InGaZnO4 [P2/m], sulfur dopant on an oxygen site, Ga and Zn ordered in rows, charge +3, spin 1/2, on the O site with 3 In and 1 Zn at a mean 2.12 Å, about C1 symmetry, nucleus: S with 1 O at 1.63 Å, 1 Zn at 2.37 Å and 1 In at 2.49 Å, part of the defect and with the most spin | DD-PBE0 on HSE06 geometries (remark: this charge is never the stable one) | quadrupole coupling constant (QCC) eQV_zz/h for sulfur-33 45.0 MHz | local spin population from Voronoi analysis 0.485 electrons